{"formula": "an isolated pair of neutral Ne and Se atoms", "case": "lowest electronic state found, spin-unrestricted", "xc": "scalar-relativistic Hartree-Fock", "remark": "unlike r2SCAN's", "net unpaired electron count at an internuclear distance of 0.25 Å": 2, "net unpaired electron count at an internuclear distance of 0.6 Å": 2}
{"formula": "Al2O3 film on the As-terminated GaAs(001) substrate", "case": "Al atom (bonded to 5 O at 1.86 to 1.95 Å; 2.2 Å into the amorphous Al2O3 from the interface) in a stack", "xc": "HSE06 ΔSCF", "remark": "atoms' shifts narrowly missed their lab check; one small model of the interface; the frozen core made Al's shifts 12% off in test molecules", "core-level shift (CLS) of Al 2p from its mean binding energy at interior sites of the amorphous Al2O3 [eV]": -0.36}
{"formula": "ligand dissociation step Rh(acac)2* → Rh(acac)* + acac* over Rh(211)", "case": "acac: acetylacetonate", "xc": "rev-vdW-DF2", "Rh-O bond length in the transition state (breaking bond) [Å]": 3.05, "magnitude of the imaginary vibrational wavenumber at the saddle point, slab kept rigid [1/cm]": 64, "net atomic Bader charges summed over the adsorbate in the transition state [e]": -0.83, "ZPE difference between transition state and initial state [eV]": -0.02}
{"formula": "amorphous indium zinc oxide (In:Zn = 1:2 in atomic ratio) with interstitial hydrogen", "case": "charge state -1, H forms a hydroxyl on an O with three Zn neighbours (2.01, 2.12, 2.18 Å), nearest other O 1.76 Å from H", "xc": "DFT (r2SCAN)", "remark": "a learned potential made the glass; this method's wavenumbers just missed their lab check", "ω(O-H), harmonic stretch [1/cm]": 3345, "d_O-H [Å]": 0.983, "Bader charge on H [e]": 0.59}